DFT results

Ca2InSi2 (P4/mbm) | DFT-r2SCAN | unscreened plasma energy of free electrons: 3.81 eV | least unscreened plasma energy over polarisations: 3.03 eV | lowest plasmon: 13.05 eV | sunlight absorbed by an opaque piece: 48 % | daylight through a 10 nm film: 25 % | width of hyperbolic range: 0.00 eV
orthorhombic dicesium molybdate | r²SCAN shifted to the HSE06 gap | refractive index at 589 nm (along a): 1.79 | refractive index at 589 nm (along b): 1.78 | refractive index at 589 nm (along c): 1.77
Ba3YbInS6 (R-3c) | r²SCAN+rVV10 | mean Bader basin volume (Ba): 26.2 Å³ | mean Bader basin volume (Yb): 15.5 Å³ | mean Bader basin volume (In): 14.4 Å³ | mean Bader basin volume (S): 30.0 Å³
TlNi2S3 (P-3m1) | DFT-r2SCAN | distance to the next valence band: 0.35 eV
PaBr2Cl (Imm2) | r²SCAN+rVV10 | hole mass (along b): 21 m_e | hole mass (along a): 22 m_e
CsPd(SO4)2 (P-1) | DFT-r2SCAN | electrons per atom (filled shells, Cs 5p): 6.0 | band centre from the valence band top (filled shells, Cs 5p): -5.57 eV | electrons per atom (filled shells, Pd 4d): 8.3 | band centre from the valence band top (filled shells, Pd 4d): -2.05 eV | electrons per atom (filled shells, S 3p): 1.2 | band centre from the valence band top (filled shells, S 3p): -6.29 eV
Mg8Sb (I4/mmm) | DFT-r2SCAN | shear modulus: 15.6 GPa | Young's modulus: 41.7 GPa | Poisson ratio: 0.33 | density: 2.57 g/cm³ | hydrostatic bulk modulus: 41.8 GPa | universal anisotropy index: 1.2
CaSn2O4 (Imma) | DFT-r2SCAN | mean electron mass: 0.59 m_e
TlAgPuBr5 (C2/c) | r²SCAN+U | energy of formation: -1.3 eV/atom
Hf2Co2PdAl5 (P4/mbm) | DFT-r2SCAN | quadrupole coupling size (Co): 31.3 MHz | highest NQR line (Co): 6.66 MHz | field gradient Vzz (Pd): 1.76 ×10²¹ V/m² | field gradient's asymmetry (Pd): 0.00 | quadrupole coupling size (Pd): 28.0 MHz | highest NQR line (Pd): 8.41 MHz
NbRhPtZn (I-4m2) | DFT-r2SCAN | wavelength (dip in reflectance): 650 nm | reflectance (dip in reflectance): 51 %
MgCoSiO4 olivine | r²SCAN+U shifted to the HSE06 gap | refractive index at 589 nm (along a): 1.73 | refractive index at 589 nm (along b): 1.75 | refractive index at 589 nm (along c): 1.74
Y4Se3S2 (C2/m) | r²SCAN+rVV10 | bulk modulus: 62 GPa
CrAu3 (Pmmn) | DFT-r2SCAN | field gradient Vzz (Cr): 0.26 ×10²¹ V/m² | field gradient's asymmetry (Cr): 0.65 | quadrupole coupling size (Cr): 0.925 MHz | highest NQR line (Cr): 0.495 MHz
Sc3AgAl (Cmcm) | DFT-r2SCAN | states at the Fermi level: 0.69 per eV per atom
CaPdAg2 (Cmcm) | DFT-r2SCAN | permittivity at 633 nm (ε1): -6.6 | permittivity at 633 nm (ε2): 9.1
Ag6BrCl5 (P3m1) | r²SCAN+rVV10 | mean electron mass: 0.30 m_e
LiZrCl4 (P2/m) | r²SCAN+rVV10 | magnetisation: 0.016 T | spin polarisation at Fermi level: 52 %
Rh7Al3 (C2/m) | DFT-r2SCAN | states at the Fermi level per eV per atom of its element (Rh 4d): 0.74 | states at the Fermi level per eV per atom of its element (Al 3p): 0.11
Zr3TiCo3 (C2/m) | DFT-r2SCAN | bulk modulus: 132 GPa
Ti12PdZn3 (P4/mmm) | DFT-r2SCAN | net moment: 0.1 μB/atom
CaZn6Si2 (P4/mmm) | DFT-r2SCAN | shear modulus: 27.6 GPa | Young's modulus: 74.4 GPa | Poisson ratio: 0.35 | density: 5.55 g/cm³ | hydrostatic bulk modulus: 81.1 GPa | universal anisotropy index: 2.2
Pa2GeSbH2 (P-3m1) | DFT-r2SCAN | sizes of spin moments (with spin-orbit coupling, Pa): 0.25 μB
Ba6Au5Sn (Immm) | DFT-r2SCAN | field gradient Vzz (Sn): 7.26 ×10²¹ V/m² | field gradient's asymmetry (Sn): 0.90
Cu2ZnO4 (I41/amd) | DFT-r2SCAN | electron density of states mass: 6.7 m_e | effective density of conduction states at 300 K: 4.4e+20 per cm³ | distance to the next conduction band: 0.00 eV | hole mass: 3.2 m_e | hole density of states mass: 9.4 m_e | effective density of valence states at 300 K: 7.2e+20 per cm³
La2AsS (R-3m) | r²SCAN+rVV10 | unscreened plasma energy of free electrons: 4.21 eV | least unscreened plasma energy over polarisations: 4.06 eV | lowest plasmon: 1.51 eV | width of clear window above plasmon: 0.44 eV | sunlight absorbed by an opaque piece: 57 % | daylight through a 10 nm film: 66 %
ZnCoF6 (R-3) | r²SCAN+U | shear modulus: 34.7 GPa | Young's modulus: 82.4 GPa | Poisson ratio: 0.19 | density: 4.40 g/cm³ | hydrostatic bulk modulus: 39.6 GPa | universal anisotropy index: 2.2
Sr2Zn2Ga3 (C2/m) | DFT-r2SCAN | interband ε2 (0.5 eV): 58 | interband ε2 (0.75 eV): 36 | interband ε2 (1 eV): 24 | interband ε2 (1.25 eV): 19 | interband ε2 (1.5 eV): 20 | interband ε2 (2 eV): 15
BaTiPdAs2 (I-4m2) | DFT-r2SCAN | mean Bader charge (Ba): 1.36 e | mean Bader charge (Ti): 1.48 e | mean Bader charge (Pd): -0.53 e | mean Bader charge (As): -1.15 e
YAuSnSeS2 (Cmcm) | r²SCAN+rVV10 | field gradient Vzz (S): 11.9 ×10²¹ V/m² | field gradient's asymmetry (S): 0.20 | quadrupole coupling size (S): 20.0 MHz | highest NQR line (S): 10.1 MHz
Ca2Ni4SnAs3 (P-4m2) | DFT-r2SCAN | electrons per atom (filled shells, Ni 3d): 9.0 | band centre from the Fermi level (filled shells, Ni 3d): -1.94 eV | electrons per atom (filled shells, Sn 5s): 1.5 | band centre from the Fermi level (filled shells, Sn 5s): -7.86 eV | electrons per atom (filled shells, Sn 5p): 3.0 | electrons per atom (filled shells, As 4s): 1.7
VNiZn2 (P4/mmm) | DFT-r2SCAN | volume: 13 Å³/atom